Simulation summary

DFT-LDA gives monoclinic GeSi₂N₄ in Pm (at 1.5 GPa) (remark: doubtful) a conduction-band effective mass of 0.56 m0.
DFT-LDA predicts that PAsO4 in Pnma has a conduction-band effective mass of 1.19 m0.
GGA-PBE gives tetragonal HZO in P4̄m2 (+2% uniaxial strain along [100]) a conduction-band effective mass of 0.86 m0.
GGA-PBE predicts that trigonal BaSr₂MgSn₂O₈ in P3̄m1 has a conduction-band effective mass of 0.36 m0.
r2SCAN+D4 predicts that monoclinic CdZn₃Se₂Te₂ in Pm has a conduction-band effective mass of 0.11 m0.
r2SCAN+rVV10 gives PbTeO3 in P21/m (+2% uniaxial strain along [010], other dimensions held) a conduction-band effective mass of 1.64 m0.
GGA-PBEsol predicts that monoclinic Ta₃VO₁₀ in Pm (at 5 GPa) (remark: doubtful) has a conduction-band effective mass of 2.29 m0.
GGA-PBEsol gives ScNbO4 in Cmmm (-2.4% biaxial strain in the (010) plane) a conduction-band effective mass of 0.81 m0.
WC predicts that monoclinic InGaAl₂N₄ in Pm (-1% biaxial strain in the (001) plane) has a conduction-band effective mass of 0.21 m0.
GGA-PBEsol predicts that tetragonal Sr₂ZrTiO₆ in I4/m (-2.25% uniaxial strain along [110]) (remark: doubtful) has a conduction-band effective mass of 0.80 m0.
GGA-PBE gives monoclinic LN in C2/m (-2.25% biaxial strain in the (010) plane, other dimensions held) a conduction-band effective mass of 1.44 m0.
GGA-PBE predicts that tetragonal BaCaSn₂O₆ in P4/mmm has a conduction-band effective mass of 0.17 m0.
MS2 predicts that orthorhombic Sc₂AlN₃ in Immm (+0.5% biaxial strain in the (001) plane) (remark: doubtful) has a conduction-band effective mass of 0.33 m0.
GGA-PBEsol predicts that rhombohedral TiSi₄C₅ in R3m (+2% biaxial strain in the (0001) plane, other dimensions held) has a conduction-band effective mass of 0.89 m0.
GGA-PBE gives BaPbTi2O6 in Pmm2 (+3% biaxial strain in the (001) plane) (remark: doubtful) a conduction-band effective mass of 0.74 m0.
GGA-PBE predicts that RbBaI3 in Pnma has a conduction-band effective mass of 0.31 m0.